DFT results

monoclinic Pb$_4$RaK$_2$ in C2/c by r²SCAN -> electronic DOS at the Fermi energy 0.15 per eV per atom
Ti4N3S in P63/mmc by r²SCAN -> electronic DOS at the Fermi energy 0.39 per eV per atom
MoRb6P4 in P6_3mc, hexagonal by r2SCAN+rVV10 -> electron effective mass in the ab plane 1.9 m₀, effective electron mass in the c direction 2.5 m₀
CaCu9Ge4 in I4/mcm by r²SCAN -> plasma frequency 3.44 eV, RMS Fermi velocity 5.97 ×10⁵ m/s, λ × ρ$_0$ 26.3 ×10⁻¹⁶ Ω m², minimum plasma energy ħω_p 3.25 eV, ħω_p (max) 3.53 eV, ρλ product along the best axis 24.6 ×10⁻¹⁶ Ω m²
monoclinic Ba$_6$ON$_2$F$_3$ in C2/m by r²SCAN -> color coordinate L* 41, CIELAB a* -3, CIELAB b* -6, CIE 1976 a,b chroma 6
tetragonal ReCs$_2$I$_5$Br in I4mm by r2SCAN+rVV10 -> effective hole mass parallel to the ab plane 0.66 m₀, hole mass parallel to the c-axis 19 m₀
orthorhombic RhNiCoV in Pmmm by r²SCAN -> reflectance at 450 nm 69 %, reflectance at 550 nm 70 %, reflectance at 633 nm 69 %, reflectance at 650 nm 69 %
Ca4CoSn8 in Pmm2 by r²SCAN -> ε$_1$ at 633 nm -11, imaginary dielectric function ε$_2$(633 nm) 14
rhombohedral RhGaSr$_3$O$_6$ in R-3c by r2SCAN shifted to the HSE06 gap -> long-wavelength refractive index 2.06, ion-clamped dielectric constant 4.25, RI at 589 nm 2.11, Δn (long-wavelength limit) 0.137, optical anisotropy Δn (589 nm) 0.156, reciprocal dispersive power 29
AgZnGaTe3 in Cm by r2SCAN+rVV10 -> gallium electric field gradient (V$_{zz}$) -3.66 ×10²¹ V/m², Ga quadrupolar asymmetry parameter η$_Q$ 0.44, Ga quadrupolar coupling magnitude 15.1 MHz, position of the highest-frequency peak in the gallium NQR spectrum 7.80 MHz
tetragonal InNi$_5$Si in P4/mmm by r²SCAN -> Im ε$_{inter}$ at ħω = 0.5 eV 70, Im ε$_{inter}$ at ħω = 0.75 eV 61, Im ε$_{inter}$ at ħω = 1 eV 41, Im ε$_{inter}$ at ħω = 1.25 eV 47, Im ε$_{inter}$ at ħω = 1.5 eV 33, Im ε$_{inter}$ at ħω = 2 eV 16
VW7 in P4/mmm by r²SCAN -> stiffness matrix element C$_{11}$ 494 GPa, stiffness matrix element C$_{12}$ 223 GPa, stiffness matrix element C$_{13}$ 195 GPa, stiffness matrix element C$_{33}$ 528 GPa, stiffness matrix element C$_{44}$ 132 GPa, stiffness matrix element C$_{66}$ 167 GPa
tetragonal Zn$_3$AgPt$_4$Sr$_2$ in P-4m2 by r²SCAN -> calculated SOC-corrected band gap 0.00 eV
orthorhombic AuPd$_5$As$_2$ in Immm by r²SCAN -> unscreened Drude plasma frequency ħω_p 4.31 eV, lowest of the three principal unscreened plasma energies 3.83 eV, −Re(ε)/Im(ε) at a wavelength of 633 nm 0.51, total solar absorptance of an opaque surface 36 %, T$_{lum}$ (film thickness 10 nm) 32 %, hyperbolic window width 0.00 eV
monoclinic Ca$_4$Ni$_3$C$_3$N$_2$ in C2/m by r²SCAN -> Ca 3d partial density of states at the Fermi level per eV per Ca atom 0.37, Ni 3d partial density of states at the Fermi level per eV per Ni atom 0.47, C 2p partial density of states at the Fermi level per eV per C atom 0.32, N 2p partial density of states at the Fermi level per eV per N atom 0.21
Y2SnAs in R-3m by r2SCAN+rVV10 -> product of resistivity and electron mean free path along the least favourable axis 79.6 ×10⁻¹⁶ Ω m²
tetragonal GaCuHfGe in P4/nmm by r²SCAN -> Im ε$_{inter}$ at ħω = 3 eV 17, Im ε$_{inter}$ at ħω = 5 eV 12
half-Heusler CoNbSb by r²SCAN -> modulus of elasticity in shear 58.0 GPa, tensile modulus 156 GPa, Poisson's ratio 0.35, density ρ 8.64 g/cm^3, B 168 GPa, universal anisotropic index 0.30; vs measured: density = 8.853 g/cm³ (half-Heusler, polycrystal, from lattice constant, hot pressed at 1000 C, X-ray density)
tetragonal Ga$_2$Pd$_2$Y in I4/mmm by r²SCAN -> 4d orbital population per Y atom (occupied states) 1.8, DOS-weighted average of E − E$_F$ over occupied Y 4d states -2.35 eV, 4d orbital population per Pd atom (occupied states) 9.3, DOS-weighted average of E − E$_F$ over occupied Pd 4d states -3.64 eV, 4s orbital population per Ga atom (occupied states) 1.1, DOS-weighted average of E − E$_F$ over occupied Ga 4s states -6.84 eV
monoclinic Ca$_6$Sb$_3$As in P2$_1$/c, 121Sb Mössbauer spectrum by r2SCAN+rVV10 -> mean isomer shift δ with respect to InSb 1.31 mm/s
rhombohedral RuCa$_3$O$_6$ in R-3 by r²SCAN -> μ_0M_s 0.17 T, P(E$_F$) 100 %
tetragonal Ga$_2$Ir$_2$Co$_2$MnTi in P-4m2 by r²SCAN -> modulus of elasticity in shear 87.4 GPa, tensile modulus 230 GPa, Poisson's ratio 0.31, density ρ 11.7 g/cm^3, B 206 GPa, universal anisotropic index 1.3
monoclinic Bi$_2$In$_8$Au in C2/m by r²SCAN -> first-neighbor distance r(Au–In) 2.78 Å, minimum In–In interatomic distance 2.98 Å, first-neighbor distance r(In–Bi) 3.13 Å
cubic SnCr$_4$AgSe$_8$ in F-43m by r²SCAN -> 5p orbital population per Sn atom (occupied states) 1.9, 4p orbital population per Se atom (occupied states) 4.6, DOS-weighted average of E − E$_F$ over occupied Se 4p states -3.65 eV
orthorhombic Al$_2$Zn$_3$Au$_8$ in Cmmm by r²SCAN -> 5d orbital population per Au atom (occupied states) 9.7, DOS-weighted average of E − E$_F$ over occupied Au 5d states -4.99 eV, 3d orbital population per Zn atom (occupied states) 10, DOS-weighted average of E − E$_F$ over occupied Zn 3d states -7.89 eV, 3p orbital population per Al atom (occupied states) 2.6, DOS-weighted average of E − E$_F$ over occupied Al 3p states -4.15 eV
CsNaPaCl6 in P-31c by HSE -> calculated lowest direct bandgap 3.48 eV
monoclinic PaCs$_2$Cl$_7$ in C2/c by r2SCAN+rVV10 -> Bader volume averaged over Cs sites 37.6 Å^3, Bader volume averaged over Pa sites 17.4 Å^3, Bader volume averaged over Cl sites 30.8 Å^3
triclinic Cu$_2$AsO$_4$ in P-1 by r²SCAN -> calculated lowest direct bandgap 0.07 eV
Sc3CSF in P21/m by r²SCAN -> heat of formation -1.92 eV per atom
tetragonal InCu$_2$Lu$_2$ in P4/mbm by r²SCAN -> modulus of elasticity in shear 42.4 GPa, tensile modulus 109 GPa, Poisson's ratio 0.29, density ρ 9.99 g/cm^3, B 86.1 GPa, universal anisotropic index 0.50
cubic AlIrRuSc in F-43m by r²SCAN -> Im ε$_{inter}$ at ħω = 3 eV 8.9, Im ε$_{inter}$ at ħω = 5 eV 16
monoclinic RhNi$_2$Co$_2$ in C2/m by r²SCAN -> electronic DOS at the Fermi energy 0.77 per eV per atom